Calculations on the removal of one surface atom as SiI(g) on H-terminated Si(100)-(2×1), one H per dimer atom, after substituting I for 6.8 H per nm² (surface area of 1.18 nm² per cell) with RPBE//r²SCAN+rVV10 (remark: not checked against measurements; an upper bound) yield a ΔE_rem (minimum over sites found, any ligands supplied by the surface) of 3.94 eV.

With rev-vdW-DF2//r²SCAN+rVV10, we obtain for the removal of one surface atom as InBr3(g) on hydroxylated bixbyite In₂O₃(111) [3.4 bridging OH nm⁻², 3.4 OH nm⁻² → Br] (surface area of 1.78 nm² per cell) (remark: not checked against measurements; an upper bound) a ΔE_rem (minimum over sites found, any ligands supplied by the surface) of 4.84 eV.

Calculations on the removal of one surface atom as AlF3(g) on rearranged OH-terminated amorphous Al₂O₃ after adsorption of 3.6 HF/nm² (surface area of 1.11 nm² per cell) with r²SCAN+rVV10 (remark: not checked against measurements; a rebuilt layer, which a real surface needn't reach; an upper bound; one patch of a glass that a learned potential made) yield a ΔE_rem (minimum over sites found, any ligands supplied by the surface) of 5.91 eV.

Calculations on the removal of one surface atom as Cu(g) on Cu(110) slab, initially bare, with Br surface coverage of 5.6 atoms per square nanometre (surface area of 0.72 nm² per cell) with RPBE//r²SCAN+rVV10 (remark: not checked against measurements; an upper bound) yield a ΔE_rem (minimum over sites found, any ligands supplied by the surface) of 3.45 eV.